{"formula": "wurtzite AlN", "sg": "P6_3mc, no. 186", "case": "substitutional Ti impurity at the Al site, charge -1, spin 1, about C3v symmetry, nucleus: N with 3 Al at 1.84 Å and 1 Ti at 2.22 Å, 2.22 Å from the atom with the most spin", "xc": "PBEsol on HSE06 geometries", "isotropic ¹⁴N hyperfine coupling a [MHz]": -2.72, "axial ¹⁴N hyperfine coupling b (A∥ = a + 2b) [MHz]": -0.40, "quadrupole coupling eQVzz/h of ¹⁴N [MHz]": 0.04, "net spin on the atom (in its Voronoi cell) [electrons]": 0.054}
{"formula": "h-BN", "case": "O–O defect pair (O_N–O_N), at the measured lattice, charge +1, spin 1/2, about Cs symmetry, nucleus: N with 3 B at 1.42 to 1.46 Å, 2.89 Å from the atom with the most spin, mean of 2 alike", "xc": "r2SCAN on HSE06 geometries", "remark": "in a test radical the isotropic part was over 25% off the all-electron value", "isotropic ¹⁴N hyperfine coupling a [MHz]": 0.32, "axial ¹⁴N hyperfine coupling b (A∥ = a + 2b) [MHz]": -0.13}
{"formula": "wurtzite GaN", "sg": "P6_3mc, no. 186", "case": "Ge–Cd defect pair (Ge_Ga–Cd_Ga), charge +1, spin 1/2, about C1 symmetry, nucleus: N with 3 Ga at 1.90 to 1.93 Å and 1 Cd at 2.13 Å, 3.54 Å from the atom with the most spin", "xc": "HSE", "isotropic ¹⁴N hyperfine coupling a [MHz]": 2.35, "axial ¹⁴N hyperfine coupling b (A∥ = a + 2b) [MHz]": 3.80, "quadrupole coupling eQVzz/h of ¹⁴N [MHz]": 0.61, "field-gradient asymmetry η": 0.72, "net spin on the atom (in its Voronoi cell) [electrons]": 0.071, "net s spin on the atom (in its PAW sphere) [electrons]": 0.002}